intermetallic Li2Cu in Fmmm, orthorhombic was studied in r2SCAN meta-GGA, where its theoretical density equals 2.72 g/cm^3, its energy relative to competing phases equals 5 meV atom⁻¹, its cohesion energy equals 2.37 eV/atom and its density of states at the Fermi energy equals 0.36 per eV per atom. Te3Se4 in C2/c, monoclinic (start: r²SCAN) was studied in G0W0@r2SCAN, where its τ_e at 2 eV (G₀W₀) equals 6.5 fs, its electron inelastic mean free path λ at 2 eV in the G0W0 approximation equals 2.2 nm, its quasihole lifetime at 2 eV from one-shot GW equals 3.8 fs, its inelastic scattering length of holes at 2 eV in the G0W0 approximation equals 1.2 nm and its electron inelastic mean free path λ at 5 eV in the G0W0 approximation equals 2.3 nm.